DFT results

InAlO3 in Pm-3m by revTPSS → density of electronic states g(E) within roughly 0.2 eV on either side of the Fermi level 0.219 states/eV per atom
Li2MnCoP2 in P-4m2, tetragonal by r2SCAN+rVV10 → density of electronic states g(E) within roughly 0.2 eV on either side of the Fermi level 0.484 states/eV per atom, modulus of rigidity (Hill average) 54.20 GPa, VRH Young's modulus 134.3 GPa, elastic stiffness coefficient c11 191.1 GPa, elastic stiffness coefficient c12 52.38 GPa, elastic stiffness coefficient c13 45.02 GPa